Mo0.25W0.75Te2 on phosphorene was studied in r²SCAN+rVV10, where its interlayer binding energy equals 18.9 meV Å⁻², its d_interlayer equals 3.66 Å and its interface dipole equals -0.141 eV.
Within HSE06 with r²SCAN's spin-orbit shift, a vertical WSTe/Mo0.25W0.75Se2 heterostructure of monolayers is found to have a computed band gap of the bottom layer of 1.74 eV and a computed band gap of the top layer of 1.65 eV.
Within r²SCAN+rVV10, a CaZnF4 (001)/Cu2ZnSnS4 (100) junction is found to have a shortest film–substrate distance of 1.94 Å.
a CoGa (110)/Al (110) junction was studied in r²SCAN+rVV10, where its work per unit area to separate the interface into two free surfaces equals 3.27 J m⁻², its shortest film–substrate distance equals 2.43 Å and its contact potential difference equals 0.828 eV.
P-6m2 TaN(10-11) on Im-3m W(111), fit 3 was studied in r²SCAN+rVV10, where its work per unit area to separate the interface into two free surfaces equals 5.44 J m⁻², its shortest film–substrate distance equals 2.06 Å and its contact potential difference equals -0.136 eV.
Within r²SCAN with hybrid band edges, a 4H-SiC channel with an amorphous YO1.29N0.14 dielectric (remark: a learned potential made the glass; this method failed a lab check: barrier for electrons) is found to have a CBM of the insulator relative to the semiconductor of -0.220 eV.
Within r²SCAN+rVV10, Ag (111) on NbN (001) is found to have a reversible work per unit area to separate the interface into two free surfaces of 1.65 J m⁻², a work of adhesion (limited to the metal's work of cohesion) of 1.65 J m⁻², a contact angle of 70.8 deg and a vertical distance across the interface of 2.66 Å.
a CdSnAs2 (110)/BaSnO3 (100) junction, lattice match 4 was studied in r²SCAN+rVV10, where its work per unit area to separate the interface into two free surfaces equals 1.04 J m⁻², its shortest film–substrate distance equals 2.12 Å and its interface dipole equals 0.654 eV.
Within r²SCAN+rVV10, a LaAsTe (101)/InP (100) junction is found to have a work per unit area to separate the interface into two free surfaces of 0.586 J m⁻², a shortest film–substrate distance of 2.89 Å and an interface dipole of -0.547 eV.
BaB2S4 [Cc] was studied in r²SCAN+rVV10, where its formation enthalpy equals -1.17 eV/atom.
InGaP2 (100) [zincblende (110)] with an AgAlS2 (101) overlayer was studied in r²SCAN+rVV10 with HSE06 band edges, where its VBM of the film relative to the substrate equals -0.950 eV and its CBM of the film relative to the substrate equals 0.461 eV.
Cu2O (111) with a SrN2O6 (111) overlayer, lattice match 2 was studied in r²SCAN+rVV10 with HSE06 band edges, where its VBM of the film relative to the substrate equals -4.24 eV and its CBM of the film relative to the substrate equals -0.414 eV.
a β-MoTe2 (001)/InAs (110) Schottky contact was studied in r²SCAN+rVV10 with HSE06 band edges (remark: this method failed a lab check: a barrier's change between two metals on one substrate), where its Schottky barrier to the conduction band equals 0.0215 eV and its Schottky barrier to the valence band equals 0.269 eV.
Within r²SCAN+rVV10, a Cu2HgSiSe4 (010)/Si (111) junction is found to have a shortest film–substrate distance of 2.26 Å.
a NdTe (100)/NdS2 (100) junction was studied in r²SCAN+rVV10, where its shortest film–substrate distance equals 2.82 Å and its interface dipole equals -1.42 eV.
a vertical phosphorene/Mo0.5W0.5S2 heterostructure of monolayers was studied in r²SCAN+rVV10, where its interlayer binding energy equals 18.9 meV Å⁻², its d_interlayer equals 3.43 Å and its interface dipole equals -0.00507 eV.
Within r²SCAN+rVV10, a LaH2 (111)/Al (110) junction is found to have a work per unit area to separate the interface into two free surfaces of 1.39 J m⁻², a shortest film–substrate distance of 1.88 Å and a contact potential difference of -1.69 eV.
Within r2SCAN, GeVZr [I4/mmm, no. 139] is found to have a density of 6.94 g/cc, an energy above the convex hull of competing phases of -87 meV/atom, an E_coh per atom of 5.50 eV/atom and a total density of states (TDOS) at EF of 0.34 per eV per atom.
Within r²SCAN+rVV10, a NdSF (001)/CuGaSe2 (101) junction is found to have a work per unit area to separate the interface into two free surfaces of 0.295 J m⁻², a shortest film–substrate distance of 2.23 Å and an interface dipole of -0.132 eV.
Within r²SCAN+rVV10, a Ti5Si4 (001)/RuGe (100) junction is found to have a shortest film–substrate distance of 2.33 Å and an interface dipole of -0.647 eV.
a Ru (10-11)/Ba2OTe (001) junction was studied in r²SCAN+rVV10 (remark: this method failed a lab check: work of separation), where its work per unit area to separate the interface into two free surfaces equals 1.11 J m⁻².
Within r²SCAN+rVV10, P6/mmm ThNi2(10-11) on P3121 GeO2(10-10) is found to have a shortest film–substrate distance of 2.07 Å and an interface dipole of -1.59 eV.
a Mg (0001)/Zr2Ni (101) junction, lattice match 4 was studied in r²SCAN+rVV10, where its work per unit area to separate the interface into two free surfaces equals 2.05 J m⁻², its shortest film–substrate distance equals 2.66 Å and its contact potential difference equals 0.280 eV.
AlAs3Ca3 [Pnma, no. 62] was studied in r²SCAN+rVV10, where its mean atomic volume equals 24.3 Å^3/atom.